DFT results

Formula  Case  Theory  Remark  Oxygen 1s core-level binding energy minus its mean value in the film without defects [eV]
low-density amorphous InGaZnO₄ (5.53 g/cm³)  O atom (neighbours Ga at 1.82 Å (which has 4 O), Zn at 1.96 Å (4 O), In at 2.05 Å (5 O); 3.49 Å from the defect) at an O vacancy holding one H (charge +1; as H on metal; the missing O was bonded to 1 Ga and 2 Zn; nearest metals Ga at 1.7 Å, Zn at 1.8 Å, Zn at 2.4 Å, Zn at 3.3 Å and Zn at 3.4 Å)  HSE06 ΔSCF on r²SCAN geometries  not checked against measurements; a learned potential made the glass; without the cell's charged background, about 0.2 eV higher per unit of positive charge  0.00